Computed values

[r2SCAN] Co3Ni3C [P-31m]: modulus of rigidity = 65 GPa, E = 177 GPa
[r2SCAN+U] Gd2Mn2O7 [Fd-3m]: modulus of rigidity = 114 GPa, E = 287 GPa
[r2SCAN+U] SrLaMnRhO6 [R3]: modulus of rigidity = 57 GPa, E = 154 GPa
[r2SCAN] NbV3Cr4Al4 [P-3m1]: modulus of rigidity = 86 GPa, E = 209 GPa
[r2SCAN] BaAu2S2 [I41/amd]: modulus of rigidity = 10.1 GPa, E = 27.9 GPa
[r2SCAN+rVV10] Ba4Sb2S [I-42d]: modulus of rigidity = 16 GPa, E = 41 GPa
[r2SCAN] HfNiH3 [Cmcm]: modulus of rigidity = 76 GPa, E = 198 GPa
[r2SCAN+rVV10] SrSnSb2 [P212121]: modulus of rigidity = 18 GPa, E = 45 GPa
[r2SCAN] V3Se4 [P63/m]: modulus of rigidity = 37 GPa, E = 88 GPa
[r2SCAN] Co3Si5 [R-3m]: modulus of rigidity = 106 GPa, E = 272 GPa
[r2SCAN] Sm2ScCoNiSi3 [Cmc21]: modulus of rigidity = 49.8 GPa, E = 129 GPa
[r2SCAN+rVV10] AgCuCdGeSe4 [I-4]: modulus of rigidity = 18 GPa, E = 49 GPa
[r2SCAN] Na3Cd4VS8 [P-4]: modulus of rigidity = 10 GPa, E = 27 GPa
[r2SCAN] TlCuFe2Se2S2 [C2/m]: modulus of rigidity = 15 GPa, E = 38 GPa
[r2SCAN] Mn2Pt [Immm]: modulus of rigidity = 75 GPa, E = 191 GPa
[r2SCAN] V5Mn4Al2Si [P-3m1]: modulus of rigidity = 103 GPa, E = 237 GPa
[r2SCAN] Pt2FeGa [I4/mmm]: modulus of rigidity = 70 GPa, E = 190 GPa
[PBEsol] YCo2Cu3 [P6/mmm]: modulus of rigidity = 65 GPa, E = 170 GPa
[r2SCAN] NiSnTe [P213]: modulus of rigidity = 45 GPa, E = 116 GPa
[r2SCAN] CaIrSb [Pnma]: modulus of rigidity = 43 GPa, E = 112 GPa
[r2SCAN] Fe5Co3 [Im-3m]: modulus of rigidity = 122 GPa, E = 306 GPa
[r2SCAN] Nb2V5MnSiB4 [P4/mcc]: modulus of rigidity = 189 GPa, E = 449 GPa
[r2SCAN] Zr2VMn3 [P63/mmc]: modulus of rigidity = 62 GPa, E = 148 GPa
[r2SCAN] VN [P63/mmc]: modulus of rigidity = 231 GPa, E = 567 GPa [expt.: VN (Fm-3m): shear modulus 159 GPa (isotropic average); VN (cubic, Fm-3m): Young's modulus 380 GPa (298 K)]